First-principles data

PET-MAD-S 1.6 (machine-learned potential) run on HfTaAl4 in F-43m finished: bulk modulus = 135 GPa
DFT (PBEsol) run on CuTl3P2Te2 in P-4m2 finished: bulk modulus = 50 GPa
MACE-MPA-0 (machine-learned potential) run on Li4SO3H4 in Pm finished: bulk modulus = 38 GPa
PET-OMat-S+D3(BJ) (machine-learned potential) run on CdIn2GeSbAs3 in Cm finished: bulk modulus = 53 GPa
hybrid DFT (HSE06) run on SrCu2Al3 in P6/mmm finished: bulk modulus = 76 GPa
PET-OMat-S (machine-learned potential) run on KNaLiP in R3m finished: bulk modulus = 17 GPa
DFT (PBEsol) run on Mg3HfTi2N6 in C2/m finished: bulk modulus = 205 GPa
DFT (PBEsol) run on TiNbMoGe in P4mm finished: bulk modulus = 187 GPa
DFT (PBEsol) run on ordered MgSe0.4Te0.6 in R3m finished: bulk modulus = 40 GPa
PET-OMAD-S (machine-learned potential) run on In4Ga3P2As5 in R3m finished: bulk modulus = 59 GPa
DFT-LDA run on AlB3P3As in Pm finished: bulk modulus = 134 GPa
DFT (PBEsol) run on LaNi3Ag2 in Cmmm finished: bulk modulus = 123 GPa
DFT (PBEsol) run on PbGe2Si5 in P3m1 finished: bulk modulus = 72 GPa
DFT (PBEsol) run on K2HSeI in P21/m finished: bulk modulus = 13 GPa
DFT (PBEsol) run on RbK3Se2 in P-4m2 finished: bulk modulus = 17 GPa
optPBE-vdW run on Ba4PoTe3 in Pm-3m finished: bulk modulus = 29 GPa
PET-OMat-S (machine-learned potential) run on Al5N2PAs2 in Cm finished: bulk modulus = 97 GPa
DFT (PBEsol) run on Ba2NiCu in R3m finished: bulk modulus = 19 GPa
DFT (r2SCAN) run on MgZr2Al in P4/mmm finished: bulk modulus = 81 GPa
DFT (PBEsol) run on Zn5AgSi in P4/mmm finished: bulk modulus = 92 GPa
DFT (PBEsol) run on In4SbP3 in Pm-3m finished: bulk modulus = 74 GPa
DFT (r2SCAN) run on ordered InTe0.25S0.75 in Pm finished: bulk modulus = 23 GPa
PET-OMat-S (machine-learned potential) run on Hf2ZrTa3Cu2 in I4mm finished: bulk modulus = 142 GPa
DFT (PBEsol) run on ordered Zn0.4Cd0.6Te in I-4m2 finished: bulk modulus = 45 GPa